Simulation summary

Q: What does MS0 give for the (11-20) surface of VWAl (space group P3m1) (10.8 Å film)?
A: The electron work function is 4.6 eV.

Task: estimate the HSE03+SOC result for a neutral hafnium vacancy (V(Hf)) (site 3 of 4) in Hf₄TiS₄Se₆ (space group No. 156) (supercell of 45 atoms).
Answer: theoretical largest gap near EF 0.225 eV and theoretical electronic gap between occupied and empty levels 0.225 eV

Task: estimate the r²SCAN result for LaMo₂Si₂C (space group No. 123).
Answer: unit cell dimension a 4.235 Å and unit-cell edge length c 5.481 Å

Task: estimate the optB88-vdW result for a neutral interstitial lithium atom (Liᵢ) in HfZr₃S₆Se₂ (space group No. 1) (24-site supercell, all Δμ = 0 relative to the elemental phases) (remark: doubtful: it includes the strain energy of another functional's geometry).
Answer: formation enthalpy -1.9 eV

Q: What does HSE give for SnGeSi₄ (space group No. 156)?
A: The density of states within about 0.4 eV of the Fermi energy is 0.035 states/eV per atom.

Task: estimate the r2SCAN+SOC result for a tantalum-for-hafnium substitution (Ta(Hf)) in HfZr₃WC₅ (space group No. 160) (1/4 substitution) (remark: doubtful: the cells may differ in a second way, such as a distortion that only some of them made, so their differences needn't come from the stated change).
Answer: density of states within about 0.4 eV of the Fermi energy 0.189 states/eV per atom

Task: estimate the rMS-RPBEl result for a tellurium-for-sulfur substitution (Te(S)) in ZrPS (space group No. 12) (1/10 substitution).
Answer: density of states within about 0.4 eV of the Fermi energy 0.193 states/eV per atom

Task: estimate the r2SCAN+rVV10 result for a (0001)-oriented Rh₇Co₂ surface (space group No. 162) (12.8-Å-thick slab) (remark: not the ground state).
Answer: surface energy 2.1 J/m²

Task: estimate the GGA-PBEsol result for the (010) surface of TiCoAl4 (space group Amm2) (3.9 Å film).
Answer: surface energy 1.6 J/m²

Task: estimate the HSE result for a (100)-oriented Pb₂CdSSe₂ surface (space group No. 107) (8.4-Å-thick slab).
Answer: ionization potential (IP) 5.2 eV

Q: What does AM05 give for a molybdenum-for-technetium substitution (Mo(Tc)) in LiCa₂TcH₆ (space group No. 225) (1/4 substitution)?
A: The cell spin magnetic moment is 0.999 Bohr magnetons and the highest spin moment of any atom is 0.666 Bohr magnetons.

Task: estimate the r2SCAN+rVV10 result for a (100)-oriented ScMnPt₂ surface (space group No. 139) (8.2-Å-thick slab).
Answer: electron work function 4.2 eV